SOGGA run on Ti3Nb3Al10 (Cmmm), Hf substituting for Nb (next to 12 Al), 1 in 6 (remark: doubtful: it includes the strain energy of another functional's geometry) finished: substitutional energy = -0.2 eV
DFT-LDA run on orthorhombic HgZn₂O₃ (Fdd2), indium atom occupying a zinc lattice site (In_Zn) (site 1 of 3), site fraction 1/8 (remark: doubtful: it includes the strain energy of another functional's geometry) finished: substitutional energy = -0.1 eV
r2SCAN meta-GGA run on NbPtSi (Pnma), Co substituting for Pt, 1 in 8 finished: substitutional energy = 0.5 eV
r2SCAN+SOC run on antiperovskite Ni₃ZnC, magnesium atom occupying a zinc lattice site (Mg_Zn), site fraction 1/8 finished: substitutional energy = -0.6 eV
rev-vdW-DF2 run on cubic LiZrPdAl (F4̄3m), magnesium atom occupying a lithium lattice site (Mg_Li), site fraction 1/8 finished: substitutional energy = 1.1 eV
r2SCAN+rVV10 run on r-TiAl₂, chromium atom occupying an aluminum lattice site (Cr_Al) (next to 8 Al and 4 Ti), site fraction 1/16 finished: substitutional energy = 1.3 eV
DFT (PBEsol) run on MgSc4ZnO8 (R3m), B substituting for Zn, 1 in 4 finished: substitutional energy = 1.4 eV
HSE06 hybrid DFT run on thortveitite-type Sc₂Si₂O₇, ruthenium atom occupying a scandium lattice site (Ru_Sc), site fraction 1/8 finished: substitutional energy = 8.3 eV
HSE06 hybrid DFT run on Sr5Pb3F (Fmmm), In substituting for Pb (9-fold site), 1 in 12 finished: substitutional energy = 0.5 eV
vdW-DF3-opt2 run on tetragonal Sc₁₂TiIn₃ (P4/mmm), magnesium atom occupying an indium lattice site (Mg_In) (site 1 of 2), site fraction 1/6 (remark: doubtful: it includes the strain energy of another functional's geometry) finished: substitutional energy = 1.3 eV
r2SCAN+D3(BJ) run on triclinic TiVSn₂Se₈ (P1), arsenic atom occupying a selenium lattice site (As_Se) (site 6 of 8), site fraction 1/16 (remark: doubtful) finished: substitutional energy = 1.1 eV
HSE06 hybrid DFT run on rock-salt TaC (Fm3̄m), silver atom occupying a tantalum lattice site (Ag_Ta), site fraction 1/27 finished: substitutional energy = 6.0 eV